Calculated properties

| Formula | Space group | System | Method | Result |
|---|---|---|---|---|
| CoFCl | No. 11 | sheet, 1L nanosheet | HSE06 hybrid DFT | valence band maximum below the vacuum level 8.06 eV |
| Y2Pd3RhGe4 | No. 21 | Cu_Pd (4-fold site), site fraction 1/9 | HSE06 hybrid DFT | DOS near EF (about ±0.4 eV) 0.395 states/eV per atom |
| Zr6AuSn2 | P31m | neutral Sn interstitial, 27-atom cell, from the pure elements | PET-MAD-S 1.6 (machine-learned potential) | defect formation enthalpy ΔHf 1.86 eV |
| B11 TiAg | P4/nmm | - | HSEsol | DOS near EF (about ±0.4 eV) 0.338 states/eV per atom |